Calculated properties

When the reaction Ru(hfac)2(CO)2* → Ru(hfac)(CO)2* + hfac* on Ru(0001) precovered with 3.8 NH per nm² (1.59 nm² cell, hfac: hexafluoroacetylacetonate) is calculated with RPBE//rev-vdW-DF2 (remark: the clean surface was searched harder than the layer; DFT didn't follow the whole path; the clean surface's value is doubtful; it binds differently on the clean surface), the transition-state destabilization relative to the clean surface, both energies referenced to the gas (positive = less stable) is 0.71 eV.